| Formula | Space group | Case | Method | Result |
|---|---|---|---|---|
| Ba2TiMnSe6 | P-3m1 | - | PET-OMat-S (machine-learned potential) | formation energy from the elements -1.30 eV atom⁻¹ |
| 2H-AgNiO2 | P63/mmc | neutral Ni vacancy, 32-atom cell | r2SCAN | average outward displacement of the defect's nearest neighbors 0.099 Å |